{"formula": "TiSi3C4", "sg": "Amm2", "xc": "MVS", "remark": "doubtful", "mean electron effective mass [m_e]": 0.43}
{"formula": "PbZn3Se2Te2", "sg": "Amm2", "xc": "LDA", "volume [Å³/atom]": 26.5}
{"formula": "Au2CuZn", "sg": "P4/mmm", "xc": "PBEsol+SOC", "density of states within about 0.2 eV of the Fermi level [states/eV per atom]": 0.290}
{"formula": "Be3Cd3S5Se", "sg": "P3m1", "xc": "PBEsol", "hole mass (harmonic mean over directions) [m_e]": 0.566, "shear modulus (Hill average) [GPa]": 25.82, "Young's modulus (Hill average) [GPa]": 68.84, "elastic constant C11 [GPa]": 95.10, "elastic constant C12 [GPa]": 45.88}